Calculated properties

the reaction Ni(CH2CHCH2)Cp(g) + 3 SiH4(g) → NiSi2(s) + CpH(g) + SiH3CH2CHCH2(g) + 4 H2(g) | CCSD(T) with measured sublimation enthalpies and rev-vdW-DF2's formation energy of the solid | enthalpy change of the reaction at 298 K: -1.95 eV
reaction NiCp2(g) + 3 SiH2Cl2(g) → NiSi(s) + 2 CpH(g) + 2 SiHCl3(g) + H2(g) | CCSD(T) with measured sublimation enthalpies and rev-vdW-DF2's formation energy of the solid | enthalpy change of the reaction at 298 K: -1.50 eV